{"formula": "Mg2Si45B", "sg": "R3", "case": "nonmagnetic calculation", "xc": "r2SCAN", "atomic volume [Å³ per atom]": 21.7}
{"formula": "hexagonal ZnTe", "sg": "P63mc", "xc": "the study of doping limits (r2SCAN, against HSE06's band edges)", "n-type Fermi-level pinning position below the conduction band edge [eV]": 0.42, "EF − EV at the p-type doping limit [eV]": -0.70}